DFT results

Crystal & Theory & Remark & Thermodynamic threshold (T = 0 K) [eV] \\
\hline
the gas-phase dissociative ionization e⁻ + GeMe3(NiPr2) → GeMe2(NiPr2)⁺ + CH3 + 2 e⁻ & ωB97M-V//ωB97X-D3(BJ) & not checked against measurements & 8.76 \\